With r2SCAN+D4, we obtain for orthorhombic Ag<sub>2</sub>O<sub>3</sub> (space group No. 43) (no spin) a formation energy of -0.08 eV per atom. Experimentally, Ag2O3 (Fdd2) has a formation enthalpy of 33.9 kJ/mol (298 K).
With r2SCAN+U, with Yb²⁺ and U = 5 eV, we obtain for tetragonal La<sub>2</sub>Yb (space group No. 139) (U: 5, valence: 2) a top of the occupied 4f states (r2SCAN+U) of -1.6 eV.
Calculations on Bi2O2S (space group Pnnm) with r2SCAN+D4 yield an electron density-of-states effective mass of 0.23 m₀, a smallest splitting between the lowest and next conduction bands near the conduction band minimum of 0.61 eV, an electron effective mass in the lightest direction of 0.18 m₀, an electron effective mass in the heaviest direction of 0.38 m₀, an energy of the next band above the CBM at the same k-point, relative to the CBM of 0.74 eV and a DOS effective mass m<sub>d</sub>* for holes of 2.91 m₀.
With DFT (PBEsol), we obtain for orthorhombic ZrPtSi (space group No. 62) a formation energy of -1.24 eV per atom.